Calculated properties

At the DFT (r2SCAN) level, orthorhombic CaZn7Al5 (Imm2) shows an average QTAIM atomic volume of Ca of 14.0 Å³, an average QTAIM atomic volume of Zn of 18.6 Å³ and an average QTAIM atomic volume of Al of 14.1 Å³. According to DFT (r2SCAN), orthorhombic VCoB2 (Pnma) has an average QTAIM atomic volume of V of 8.5 Å³, an average QTAIM atomic volume of Co of 9.9 Å³ and an average QTAIM atomic volume of B of 7.8 Å³.